1. Sn3ZrSe8 (P-3m1): SOGGA hole eff. mass (directional harmonic avg.) 0.267 m_e
2. Mg2BeZnSe4 (I-42m): DFT (LDA) hole eff. mass (directional harmonic avg.) 0.409 m_e
3. AgSSeY (Cmm2): rMS-RPBEl hole eff. mass (directional harmonic avg.) 0.613 m_e, E − E(P21) 1.43 meV per atom
4. Ge$_{2}$MgO$_{5}$ (Cmcm): DFT (LDA) hole eff. mass (directional harmonic avg.) 2.160 m_e
5. cadmium orthogermanate (C2/m): DFT-PBEsol hole eff. mass (directional harmonic avg.) 1.397 m_e, shear modulus (VRH average) 34.66 GPa, E$_{VRH}$ 94.16 GPa, Poisson's ratio (Voigt–Reuss–Hill average) 0.358, polycrystalline P-wave velocity 4.636 km s⁻¹
6. ZnIr2Te4 (Fd-3m): DFT-PBEsol (remark: doubtful: two programs disagree under PBEsol) hole eff. mass (directional harmonic avg.) 1.707 m_e
7. CO$_{6}$Sr$_{2}$W (P$\bar{1}$): DFT (r2SCAN) (remark: doubtful) hole eff. mass (directional harmonic avg.) 0.332 m_e
8. K$_{2}$SSe$_{5}$Sn$_{2}$ (P1): DFT-PBEsol hole eff. mass (directional harmonic avg.) 1.230 m_e, shear modulus (VRH average) 7.25 GPa, E$_{VRH}$ 19.07 GPa, ω$_{max}$(Γ) of the simulation cell 330.6 cm-1, E$_{mix}$ (ref. KSnS$_{3}$ and KSnSe$_{3}$, both P$\bar{1}$) 8.164 meV per atom, Poisson's ratio (Voigt–Reuss–Hill average) 0.314
9. AlIn$_{2}$NP$_{2}$ (Cm): AK13 (remark: doubtful) hole eff. mass (directional harmonic avg.) 0.351 m_e
10. AsBSi$_{2}$ (I$\bar{4}$2d): r2SCAN+rVV10 (remark: doubtful: the gap is so narrow that the bands may be inverted) hole eff. mass (directional harmonic avg.) 0.255 m_e
11. NaMgSb (F-43m): DFT (LDA) hole eff. mass (directional harmonic avg.) 0.233 m_e, shear modulus (VRH average) 22.85 GPa, E$_{VRH}$ 56.90 GPa, elastic stiffness coefficient c$_{11}$ 66.51 GPa, elastic stiffness coefficient c$_{12}$ 22.55 GPa
12. CdCsNaO$_{2}$ (C2/m): hybrid DFT (HSE06) (remark: doubtful) hole eff. mass (directional harmonic avg.) 2.515 m_e
13. P$_{4}$SSc$_{4}$Zn (R3m): vdW-DF2 hole eff. mass (directional harmonic avg.) 2.640 m_e
14. CdGa2SiAs4 (I-42m): LAK hole eff. mass (directional harmonic avg.) 0.177 m_e
15. Hg$_{2}$MgTe$_{3}$ (P3m1): DFT (r2SCAN) (remark: doubtful: the gap is so narrow that the bands may be inverted) hole eff. mass (directional harmonic avg.) 0.068 m_e
16. BCNa (P$\bar{6}$m2): DFT (r2SCAN) hole eff. mass (directional harmonic avg.) 0.365 m_e
17. AuCl$_{7}$PbSn (P1): DFT (r2SCAN) (remark: doubtful) hole eff. mass (directional harmonic avg.) 2.396 m_e
18. Tl7InS4 (P3m1): DFT (LDA) (remark: doubtful: the gap is so narrow that the bands may be inverted) hole eff. mass (directional harmonic avg.) 0.443 m_e
19. GaLiSe$_{4}$Zn$_{2}$ (I$\bar{4}$2m): DFT-PBEsol hole eff. mass (directional harmonic avg.) 0.343 m_e, shear modulus (VRH average) 22.75 GPa, E$_{VRH}$ 59.56 GPa, elastic stiffness coefficient c$_{11}$ 70.57 GPa, elastic stiffness coefficient c$_{12}$ 40.36 GPa
20. Bi$_{2}$FGaO$_{4}$ (C2/m): DFT-PBEsol hole eff. mass (directional harmonic avg.) 1.053 m_e, shear modulus (VRH average) 39.33 GPa, E$_{VRH}$ 104.5 GPa, Poisson's ratio (Voigt–Reuss–Hill average) 0.329, polycrystalline P-wave velocity 4.098 km s⁻¹
21. Mg$_{2}$Na$_{2}$PSb (P4/nmm), 2 + 2 superlattice: optB88-vdW hole eff. mass (directional harmonic avg.) 0.465 m_e
22. CaPb$_{4}$Te$_{5}$ (I4/mmm): WC (remark: doubtful) hole eff. mass (directional harmonic avg.) 0.186 m_e
23. Al$_{2}$GaN$_{3}$ (I$\bar{4}$m2), -1% biaxial strain in the (001) plane: DFT-PBEsol (remark: doubtful) hole eff. mass (directional harmonic avg.) 0.584 m_e
24. AlGa$_{2}$N$_{4}$Sc (Pmm2): r2SCAN+D3(BJ) (remark: doubtful) hole eff. mass (directional harmonic avg.) 1.356 m_e